First-principles data

Crystal & System & Functional & Remark & Result \\
\hline
bilayer of H-MoSTe (S-Mo-Te from the bottom) in AbA BcB stacking & bottom-up stacking notation, uppercase anions & optB86b-vdW & not checked against measurements; rough, as the gap is nearly or fully closed & valence band edge E$_v$ relative to the vacuum above the top surface -3.517 eV; E$_C$ − E$_{vac}$,top -3.476 eV \\
HfSe$_2$-supported ZrSSe layer (Se-Zr-S bottom to top) in AbC BcA registry & stacking listed bottom to top, anions in uppercase, layers strained to a common in-plane lattice constant & HSE06 on r2SCAN+rVV10 geometries & not checked against measurements & E$_v$(Γ) vs. top-surface vacuum level -6.018 eV; projected weight of the highest-energy valence band state on layer 1 from the bottom 99 %; projected weight of the highest-energy valence band state on layer 2 from the bottom 1 %; conduction band minimum at M relative to the top vacuum level -4.979 eV; wavefunction weight on layer 1 from the bottom at the conduction band edge E$_c$ 16 %; wavefunction weight on layer 2 from the bottom at the conduction band edge E$_c$ 84 % \\
a bilayer of GaSe-type GaInS2 (S-In-Ga-S from the bottom) on SnSe2 in AbC AccA stacking & sites lettered from the bottom, anions in capitals, strained to a common lattice & HSE06 on r2SCAN+rVV10 geometries & not checked against measurements & valence-band maximum (VBM) aligned to the vacuum above the slab (at a fraction 0.22 of the Γ→M line) -6.042 eV; projected weight of the highest-energy valence band state on layer 1 from the bottom 100 %; projected weight of the highest-energy valence band state on layer 2 from the bottom 0.00 %; conduction band minimum at M relative to the top vacuum level -4.640 eV; wavefunction weight on layer 1 from the bottom at the conduction band edge E$_c$ 97 %; wavefunction weight on layer 2 from the bottom at the conduction band edge E$_c$ 3 % \\
monolayer TaOI$_2$ (NbOI$_2$ type) & relaxed from a polar initial structure & PBEsol with spin-orbit coupling & not checked against measurements; it has no polar well & valence band maximum relative to the vacuum above (at X) -4.952 eV; CBM at Γ vs. vacuum (top surface) -4.092 eV \\
a parallel bilayer of MgCl2 on SnS2 in AbC BcA stacking & sites lettered from the bottom, anions in capitals, strained to a common lattice & HSE06 on r2SCAN+rVV10 geometries & not checked against measurements & valence-band maximum (VBM) aligned to the vacuum above the slab (at a fraction 0.28 of the Γ→M line) -7.317 eV; projected weight of the highest-energy valence band state on layer 1 from the bottom 100 %; projected weight of the highest-energy valence band state on layer 2 from the bottom 0.00 %; conduction band minimum at M relative to the top vacuum level -4.870 eV; wavefunction weight on layer 1 from the bottom at the conduction band edge E$_c$ 100 %; wavefunction weight on layer 2 from the bottom at the conduction band edge E$_c$ 0.00 % \\
3-layer stack of α-In2Se3-type In2S3 (fourfold side down) in AbBcA BcCaB CaAbC stacking & bottom-up stacking notation, uppercase anions & rev-vdW-DF2 & not checked against measurements; rough, as the gap is nearly or fully closed & valence band edge E$_v$ relative to the vacuum above the top surface -7.194 eV; E$_C$ − E$_{vac}$,top -7.242 eV \\
bilayer of GaSe-type Ga2SSe (S-Ga-Ga-Se from the bottom) on GaSe in AbbA CbbC stacking & stacking listed bottom to top, anions in uppercase, layers strained to a common in-plane lattice constant & r2SCAN+rVV10 & not checked against measurements & VB maximum position w.r.t. the vacuum above the slab (at 0.14 of the Γ→K segment) -5.666 eV; projected weight of the highest-energy valence band state on layer 1 from the bottom 62 %; projected weight of the highest-energy valence band state on layer 2 from the bottom 38 %; CBM at Γ vs. vacuum (top surface) -3.656 eV; wavefunction weight on layer 1 from the bottom at the conduction band edge E$_c$ 9 %; wavefunction weight on layer 2 from the bottom at the conduction band edge E$_c$ 91 % \\
monolayer HfSe2 on a polar monolayer of α-In2Se3-type Al2Se3 & 1×1 on 1×1 cells, the polar layer strained to fit, the polar layer's dipole away from HfSe2, which lies on its sixfold side & optB86b-vdW & not checked against measurements & valence band edge E$_v$ relative to the vacuum above the top surface -5.633 eV; E$_C$ − E$_{vac}$,top -5.175 eV \\
4-layer stack of WSi2N4 in AbBcBbA CaAbAaC AbBcBbA BcCaCcB stacking & bottom-up stacking notation, uppercase anions & rev-vdW-DF2 & not checked against measurements & valence band edge E$_v$ relative to the vacuum above the top surface -5.044 eV; E$_C$ − E$_{vac}$,top -3.276 eV \\
a bilayer of GaSe-type GaInSe2 (Se-Ga-In-Se from the bottom) on SnSe2 in AbC BaaB stacking & sites lettered from the bottom, anions in capitals, strained to a common lattice & HSE06 on r2SCAN+rVV10 geometries & not checked against measurements & VB maximum position w.r.t. the vacuum above the slab (at 0.25 of the Γ→K segment) -6.490 eV; projected weight of the highest-energy valence band state on layer 1 from the bottom 14 %; projected weight of the highest-energy valence band state on layer 2 from the bottom 86 %; conduction band minimum at M relative to the top vacuum level -5.418 eV; wavefunction weight on layer 1 from the bottom at the conduction band edge E$_c$ 99 %; wavefunction weight on layer 2 from the bottom at the conduction band edge E$_c$ 1 % \\
monolayer AlInSeTe$_2$ in the α-In$_2$Se$_3$ structure (bottom to top: Te-Al-Se-In-Te) & relaxed from a polar start, tetrahedral metal below and octahedral metal above & r²SCAN & not checked against measurements & valence band edge E$_v$ relative to the vacuum above the top surface -5.661 eV; E$_C$ − E$_{vac}$,top -4.560 eV \\
6-layer stack of BN in Ab Bc Ca Ab Bc Ab stacking & bottom-up stacking notation, uppercase anions & rev-vdW-DF2 & not checked against measurements & valence band edge E$_v$ relative to the vacuum above the top surface -5.613 eV; E$_C$ − E$_{vac}$,top -1.779 eV \\